Calculated properties

DFT (r2SCAN) predicts that the strontium platinum arsenide SrPtAs (space group P6_3/mmc) has a vibrational free energy (50 K) of 20 meV/atom, a vibrational free energy (100 K) of 13 meV/atom, a vibrational free energy (200 K) of -16 meV/atom, a vibrational free energy (298 K) of -55 meV/atom, a vibrational free energy (600 K) of -222 meV/atom and a vibrational free energy (1000 K) of -502 meV/atom.
r2SCAN + spin-orbit coupling predicts that AgInSe2 (space group R3m) (remark: The undoped crystal's own electrons and holes change the coefficient by 10 μV/K or more up to 10²⁰ per cm³ at 300 K, up to 10²¹ at 600 K and up to 10²¹ at 900 K, and the second set's often at heavier doping and lower temperature too. Those values, of which some even have their sign reversed, hang on the overlap, and on giving electrons and holes the same relaxation time. r2SCAN can close a real gap. HSE06 gives these bands no gap) has a undoped Seebeck coefficient (300 K) of -32 μV/K, a undoped Seebeck coefficient (600 K) of -25 μV/K and a undoped Seebeck coefficient (900 K) of -17 μV/K.
DFT (r2SCAN) gives Ca4Al6O12S (space group I-43m) a largest Pockels coefficient of 1.04 pm/V, a largest n3r of 4.54 pm/V, a largest n3r over the permittivity along the field of 0.64 pm/V and a refractive index of 1.636.
DFT (r2SCAN) gives V3Fe (space group Pm-3n) a mean phonon frequency (V) of 227 cm-1 and a mean phonon frequency (Fe) of 224 cm-1.
HSE06 + spin-orbit coupling predicts that n-type carriers in barium aluminum tantalum oxide BaAlTaO5 (space group C2/c) has a Seebeck coefficient at 900 K (doping 1e+18 per cm³) of -787 μV/K, a Seebeck coefficient at 900 K (doping 1e+19 per cm³) of -589 μV/K, a Seebeck coefficient at 900 K (doping 1e+20 per cm³) of -390 μV/K and a Seebeck coefficient at 900 K (doping 1e+21 per cm³) of -190 μV/K.
r2SCAN+U+rVV10 and HSE06 gives CsTi(C2O4)2·5H2O (space group P2_1/m) a strongest infrared line of 3284 cm-1, a strongest infrared line's intensity of 4421 km/mol, a total infrared intensity of 31030 km/mol and a highest polar longitudinal frequency of 3642 cm-1.
DFT (r2SCAN) gives the tantalum vanadium carbide TaVC2 (space group R-3m) a vibrational free energy (50 K) of 74 meV/atom, a vibrational free energy (100 K) of 73 meV/atom, a vibrational free energy (200 K) of 64 meV/atom, a vibrational free energy (298 K) of 49 meV/atom, a vibrational free energy (600 K) of -31 meV/atom and a vibrational free energy (1000 K) of -192 meV/atom.
DFT (r2SCAN) predicts that Na2Cu3Ge4O12 (space group P-1) (absolute temperature 300 K) has a median free path (heat carriers) of 18 nm, a median speed (heat carriers) of 2.5 km/s and a median lifetime (heat carriers) of 7.0 ps.
HSE06 + spin-orbit coupling predicts that n-type carriers in FeB-type hafnium monosilicide has a Seebeck coefficient at 300 K (doping 1e+18 per cm³) of -21 μV/K, a Seebeck coefficient at 300 K (doping 1e+19 per cm³) of -21 μV/K, a Seebeck coefficient at 300 K (doping 1e+20 per cm³) of -22 μV/K and a Seebeck coefficient at 300 K (doping 1e+21 per cm³) of -23 μV/K.
DFT (r2SCAN) predicts that the thallium lutetium sulfide TlLuS2 (space group R-3m) has a static permittivity of 24.3.
r2SCAN+U gives orthorhombic NdCoO3 (space group Pnma) a vibrational free energy (50 K) of 66 meV/atom, a vibrational free energy (100 K) of 65 meV/atom, a vibrational free energy (200 K) of 57 meV/atom, a vibrational free energy (298 K) of 41 meV/atom, a vibrational free energy (600 K) of -42 meV/atom and a vibrational free energy (1000 K) of -209 meV/atom.
r2SCAN + spin-orbit coupling predicts that mobile holes (h⁺) in barium copper oxide BaCu2O4 (space group I4_1/a) (remark: The undoped crystal's own electrons and holes change the coefficient by 10 μV/K or more up to 10¹⁸ per cm³ at 600 K and up to 10²⁰ at 900 K, and the second set's often at heavier doping and lower temperature too. Those values hang on the gap, and on giving electrons and holes the same relaxation time. r2SCAN usually makes a gap too narrow. HSE06 gives these bands a gap of 2.22 eV; The holes are so heavy that they may hop rather than move in bands, which the calculation assumes) has a Seebeck coefficient at 300 K (doping 1e+18 per cm³) of 843 μV/K, a Seebeck coefficient at 300 K (doping 1e+19 per cm³) of 645 μV/K, a Seebeck coefficient at 300 K (doping 1e+20 per cm³) of 447 μV/K and a Seebeck coefficient at 300 K (doping 1e+21 per cm³) of 251 μV/K.
Experimentally, NpO2 (Fm-3m) has a zone-centre LO phonon of 568 cm⁻¹ (1LO Raman band, Raman spectroscopy). r2SCAN and HSE06 predicts that fluorite neptunium(IV) oxide has a highest polar longitudinal frequency of 584 cm-1.
DFT (r2SCAN) gives the gold aluminum sulfide AuAl5S8 (space group F-43m) a static permittivity of 11.3.
DFT (r2SCAN) gives wurtz-stannite Cu2HgSiSe4 (absolute temperature 300 K) a frequency below which heat is carried (50%) of 22 cm-1 and a frequency below which heat is carried (90%) of 71 cm-1.
DFT (r2SCAN) predicts that SnS2 (space group Fd-3m) has a Frohlich binding (hole) of 57 meV and a Frohlich binding (electron) of 35 meV.